Computed values

a-Ge-Te-Se (39 at.% Te and 11 at.% Se, balance Ge)
functional: r2SCAN with HSE06's shift
remark: a learned potential made the glass; this method failed a lab check: Tauc gap, between like materials
calculated Tauc gap: 0.493 eV

a-Se-As-Ge (16 at.% As and 14 at.% Ge, balance Se)
functional: r2SCAN with HSE06's shift
remark: a learned potential made the glass; this method failed a lab check: Tauc gap, between like materials
calculated Tauc gap: 1.683 eV

a-Si₂₆.₆Al₈.₆B₅.₇O₂₇.₈N₃₁.₃
functional: r2SCAN with HSE06's shift
remark: a learned potential made the glass
calculated Tauc gap: 5.196 eV
refractive index at 633 nm: 1.796

a-Ge-Sb-Te-S (27 at.% Sb, 25 at.% Te and 17 at.% S, balance Ge)
functional: r2SCAN with HSE06's shift
remark: a learned potential made the glass; this method failed a lab check: Tauc gap, between like materials
calculated Tauc gap: 0.401 eV